At the r2SCAN + one-dimensional multiphonon theory with HSE06 coupling level, C_O in monoclinic hafnia (P2_1/c, monoclinic) (on the O site with 4 Hf neighbours at a mean 2.20 Å, net spin 1 μB at charge +1 and 0 μB at charge 0, in a metastable form at charge +1) (remark: one charge is never the lowest (negative U); the spin is unsure; the host also self-traps holes; such values missed their lab check badly, and real capture can be far faster) shows a direct multiphonon-emission cross section for valence-band hole capture at 300 K, q = 0 of 4.4e-19 cm².

At the r2SCAN + one-dimensional multiphonon theory with HSE06 coupling level, interstitial Ni in wurtzite GaN (P63mc) (net spin 1 μB at charge +1 and 0 μB at charge 0) (remark: from an extrapolated curve; depends on where the coupling is taken; such values missed their lab check badly, and real capture can be far faster) shows a direct multiphonon-emission cross section for valence-band hole capture at 300 K, q = 0 of 7.3e-17 cm².

According to r2SCAN + one-dimensional multiphonon theory with HSE06 coupling, Hg on Si's site in β-Si3N4 (P63/m) (net spin 1 μB at charge -1 and 0 μB at charge -2) (remark: from an extrapolated curve; other routes probably dominate; such values missed their lab check badly, and real capture can be far faster) has a direct multiphonon-emission cross section for valence-band hole capture at 300 K, q = -2 of 2.3e-16 cm².

At the HSE06 + one-dimensional multiphonon theory level, Pt_i in 4H-silicon carbide (net spin 0 μB at charge +2 and 1 μB at charge +1) (remark: such values missed their lab check badly, and real capture can be far faster) shows a direct multiphonon-emission cross section for valence-band hole capture at 300 K, q = +1 of 4.6e-17 cm², a direct multiphonon-emission cross section for valence-band hole capture at 150 K, q = +1 of 9.2e-18 cm², a direct multiphonon-emission cross section for valence-band hole capture at 450 K, q = +1 of 8.7e-17 cm², a hole capture coefficient C_p at 300 K by direct multiphonon capture, initial charge state +1 of 4.2e-10 cm³/s and an activation energy of the hole capture cross section near 300 K for charge state +1 of 0.05 eV.

At the HSE06 + one-dimensional multiphonon theory level, a vacancy of Ga next to a vacancy of O in InGaZnO4 (P2/m) (with its cations ordered, on the O site with 2 Ga + 2 Zn neighbours at a mean 1.99 Å, net spin 2 μB at charge +1 and 1 μB at charge 0) (remark: one charge is never the lowest (negative U); the carrier changes its orbital on the way; from an extrapolated curve; other routes probably dominate; depends on where the coupling is taken; such values missed their lab check badly, and real capture can be far faster) shows a direct non-radiative multiphonon capture cross-section for electrons at 300 K, defect initially in charge state +1 of 3.1e-17 cm², a direct non-radiative multiphonon capture cross-section for electrons at 150 K, defect initially in charge state +1 of 9.4e-18 cm², a direct non-radiative multiphonon capture cross-section for electrons at 450 K, defect initially in charge state +1 of 7.4e-17 cm², a C_n (300 K, direct multiphonon capture, defect charge q = +1 before capture) of 7.2e-10 cm³/s and an E_a of the electron capture cross section around 300 K, defect initially in charge state +1 of 0.06 eV.

According to HSE06 + one-dimensional multiphonon theory, Fe_i in α-quartz silica (net spin 3 μB at charge +1 and 4 μB at charge 0, in a metastable form at charge +1) (remark: the carrier changes its orbital on the way; one vibration describes it poorly; from an extrapolated curve; other routes probably dominate; such values missed their lab check badly, and real capture can be far faster) has a direct non-radiative multiphonon capture cross-section for electrons at 300 K, defect initially in charge state +1 of 4.4e-18 cm², a direct non-radiative multiphonon capture cross-section for electrons at 150 K, defect initially in charge state +1 of 7.7e-24 cm², a direct non-radiative multiphonon capture cross-section for electrons at 450 K, defect initially in charge state +1 of 3.1e-16 cm², a C_n (300 K, direct multiphonon capture, defect charge q = +1 before capture) of 7.3e-11 cm³/s and an E_a of the electron capture cross section around 300 K, defect initially in charge state +1 of 0.34 eV.

At the HISS + one-dimensional multiphonon theory with HSE06 coupling level, Co_i in sapphire (aluminum oxide) (net spin 1 μB at charge 0 and 0 μB at charge -1) (remark: one charge is never the lowest (negative U); a lower electronic state was found; one vibration describes it poorly; depends on where the coupling is taken; such values missed their lab check badly, and real capture can be far faster) shows a direct non-radiative multiphonon capture cross-section for electrons at 300 K, defect initially in charge state 0 of 3.5e-20 cm².

At the HSE06 + one-dimensional multiphonon theory level, the Vac_Si-Li_i associate in silicon (net spin 2 μB at charge -1 and 1 μB at charge -2) (remark: the spin is unsure; such values missed their lab check badly, and real capture can be far faster) shows a direct non-radiative multiphonon capture cross-section for electrons at 300 K, defect initially in charge state -1 of 1.2e-16 cm², a direct non-radiative multiphonon capture cross-section for electrons at 150 K, defect initially in charge state -1 of 6.1e-17 cm², a direct non-radiative multiphonon capture cross-section for electrons at 450 K, defect initially in charge state -1 of 1.4e-16 cm², a C_n (300 K, direct multiphonon capture, defect charge q = -1 before capture) of 2.5e-09 cm³/s and an E_a of the electron capture cross section around 300 K, defect initially in charge state -1 of 0.02 eV.

At the HSE06 + one-dimensional multiphonon theory level, W on Zr's site in monoclinic ZrO2 (P21/c) (net spin 1 μB at charge +1 and 2 μB at charge 0) (remark: other routes probably dominate; such values missed their lab check badly, and real capture can be far faster) shows a direct non-radiative multiphonon capture cross-section for electrons at 300 K, defect initially in charge state +1 of 4.1e-16 cm², a direct non-radiative multiphonon capture cross-section for electrons at 150 K, defect initially in charge state +1 of 5e-16 cm², a direct non-radiative multiphonon capture cross-section for electrons at 450 K, defect initially in charge state +1 of 4.9e-16 cm², a C_n (300 K, direct multiphonon capture, defect charge q = +1 before capture) of 2.8e-09 cm³/s and an E_a of the electron capture cross section around 300 K, defect initially in charge state +1 of 0.01 eV.